the reaction Ti(N(CH3)2)2Cl* → Ti(N(CH3)2)Cl* + N(CH3)2* on Al-terminated Al3Ti(110) by rev-vdW-DF2 → Ti-N distance in the transition state (breaking bond) 3.06 Å, magnitude of the transition state's imaginary frequency (rigid slab) 56 cm-1, zero-point correction to the forward barrier -0.04 eV
Mn-doped polar orthorhombic Hf₀.₅Zr₀.₅O₂ (Pca2₁) with Mn on 6.25% of cation sites and charge-compensating vacancies on 3.12% of O sites, fully relaxed, single Hf₁₅Zr₁₅Mn₂O₆₂ SQS by r²SCAN → mean static permittivity (at fixed strain) 23.3, static permittivity along the long axis a (at fixed strain) 20.2, static permittivity along b (at fixed strain) 24.2, static permittivity along the polar axis c (at fixed strain) 25.4